First-principles data

stannic oxide [P42/nmc, #137] by PET-MAD-S 1.6+D3(BJ) (machine-learned potential) (remark: doubtful: the cell is unstable against strain in DFT) → elastic stiffness c11 295.8 GPa, elastic stiffness c12 281.6 GPa, elastic stiffness c13 79.42 GPa, elastic stiffness c33 215.6 GPa, elastic stiffness c44 -37.00 GPa
InGa3Al2N6 [Cm, #8], (001) biaxial strain, ε = -3% by DFT-LDA → longest In bond length in the first coordination shell 2.088 Å, ε_zz (z normal to the (001) plane) 2.408 %